Simulation summary

ZnCd2Te3 in Cm by BLYP+D3 -> hole mass (harmonic mean over directions) 0.147 m_e
LaAlO3 (lanthanum aluminate) in I4/mcm, strained +3% in shear between [110] and [001] by r²SCAN (remark: doubtful) -> hole mass (harmonic mean over directions) 1.049 m_e